{"formula": "InGaZnO4 with an amorphous structure", "case": "O atom (bonded to 2 In and 1 Ga; 2.68 Å from the defect) at an O vacancy holding one H (charge +1; as H on metal; the missing O was bonded to 1 In, 1 Ga and 1 Zn; nearest metals Ga at 2.0 Å, Zn at 2.0 Å, In at 2.5 Å, Zn at 3.2 Å and In at 3.4 Å)", "xc": "HSE06 on r²SCAN geometries", "remark": "such values missed their lab check; a learned potential made the glass", "¹⁷O QCC (C_Q) [MHz]": 4.81}